Calculated properties

According to GGA-PBEsol, Ga3Zn6Sr2 in P-62m, #189 has a lowest zone-centre optic mode frequency (negative when imaginary) of 67.26 1/cm.